HSE06 on r2SCAN+rVV10 geometries gives monoclinic (P21/c) ZrO2 with Mg on 3.12% of the cation sites, compensating vacancies on 1.56% of the O sites and uncompensated vacancies on 1.56% of the O sites (stress-free, one quasi-random Zr31MgO62 cell) (remark: not checked against measurements) a calculated E<sub>gap</sub> (counting any defect levels) of 2.44 eV.
DFT (r2SCAN) predicts that an O atom (bonded to 3 Ga; 2.82 Å from the defect) at an O vacancy holding one H (charge -1; as H on metal; the missing O was bonded to 1 In and 2 Ga; nearest metals Ga at 1.3 Å, Ga at 2.0 Å, In at 2.2 Å, Ga at 3.5 Å and Ga at 3.6 Å) in amorphous In-Ga-O with In:Ga = 1:5 (remark: not checked against measurements; a learned potential made the glass; metals trap two of the electrons, and in HSE06 such forms are almost never as stable as charge +1; without the cell's charged background, about 0.2 eV higher per unit of positive charge; with the core hole its sign may differ) has an O 1s binding energy shift in the initial-state approximation, relative to the O mean in the pristine film of -0.15 eV and a ΔE<sub>B</sub>(O 1s, initial state) with respect to the same site in the defect-free cell of -0.35 eV.
HSE06+D3(BJ) gives sulfur on the oxygen site near the a-HfO<sub>2</sub>/1L-MoS<sub>2</sub> interface (4-coordinated site (all Hf) in amorphous HfO<sub>2</sub>, 1.4 Å away from interface 2) (remark: one site in one model; includes a wider rearrangement of the stack; not converged with the cell's size; this method missed its lab check) a Hubbard U of the defect level, U_eff, with q = +1 as the middle charge state of -1.06 eV.
r2SCAN+rVV10 gives the band of the Mo-O stretch of O bonded to Mo and Si (mixed with the Si-O stretch of O bonded to Mo and Si; one mode per cell) at the reacting site after the step O-H* + MoO2Cl2 → O-MoO2Cl* + HCl on Si<sub>0.5</sub>Ge<sub>0.5</sub>(100) dimer row with OH on Si and H on Ge in every dimer, alternating side to side (A<sub>cell</sub> = 1.2 nm²) (remark: not checked against measurements; one random arrangement of the alloy; the product may have lower forms) an infrared intensity per cell for polarization perpendicular to the surface of 140 km/mol.
BEEF-vdW on rev-vdW-DF2 geometries gives an ordered monolayer of the carboxylic acid C7H6O2 (R-COOH → RCOO* + ½ H2, R = phenyl) on clean Ti(0001) (1-molecule cell, 3.37 molecules/nm²) (remark: this kind of calculation missed its lab check; r2SCAN+rVV10's magnetism here may be an artefact; such changes were mostly too negative; a carboxylate has bent over, and binds through its carbon too; without spin, though the layer may be magnetic) a work function change upon coating of -1.12 eV.
r2SCAN with half a core hole predicts that an O atom (neighbours In at 2.07 Å (which has 5 O), In at 2.10 Å (5 O), In at 2.18 Å (5 O), In at 2.46 Å (6 O)) in amorphous InGaZnO_x (In/Ga/Zn molar ratio 5/1/3) (sample 5, generated by quenching, no defect introduced, smeared by 1 eV, energy axis anchored to the peak position measured for ZnO) (remark: such values missed their lab check; a learned potential made the glass) has an onset energy of the oxygen K-edge NEXAFS spectrum at the 0.25 Mb level of 531.31 eV, a normalized first moment of the O K-edge XAS spectrum over 528–548 eV of 538.40 eV, an O K-edge NEXAFS peak position (1st of 2) of 533.0 eV and a photon energy of O K-edge absorption peak 2 of 2 of 537.5 eV.
r2SCAN on r2SCAN+rVV10 geometries gives a surface Ga atom (bonded to 3 N, and to Cl of the adsorbate; 0.1 Å below the adsorbate-free surface's top heavy atom; one of 2 alike) beside reacted Si2Cl6 (split into Cl4Si2 (on Ga and N) and 2 × Cl (on Ga)) on bare GaN(10-10) (coverage 1.01 per nm²) (remark: other products may be lower) a ground-state Bader charge of Ga of 1.61 e, a final-state Bader charge of Ga, including the core-hole charge of 1.84 e and a highest minus lowest initial-state Ga 2p3/2 core-level shift (CLS) among like atoms of 0.06 eV.
HISS + transition-state theory with r2SCAN prefactors predicts that an O vacancy holding one H in amorphous In-Sn-Zn oxide (In:Sn:Zn = 3:1:2) (mean over sites) (remark: a learned potential made the glass; not checked against measurements; only 6 of 12 sites gave a value; in r2SCAN it would probably ionise first at some sites) has a lg(k/s⁻¹) for the lowest-barrier H jump from metal to metal at 100 °C in charge state +1 of -5.6, a lg(k/s⁻¹) for the lowest-barrier H jump from metal to metal at 250 °C in charge state +1 of -0.2 and a lg(k/s⁻¹) for the lowest-barrier H jump from metal to metal at 400 °C in charge state +1 of 2.7.